Simulation summary

[HSE12] HfPd6In (No. 123): computed band gap = 0.0 eV
[r²SCAN+D3(BJ)] Hf2NbTe2 (No. 139), two-dimensional crystal, 1 layer: computed band gap = 0.0 eV
[r2SCAN] GaAl2B2P3N2 (No. 44): computed band gap = 0.0 eV
[PBEsol] Ru2PtGa3, (010) slab, about 13 Å thick ({110} on the underlying cubic axes), with Ir for the outermost Ru: computed band gap = 0.0 eV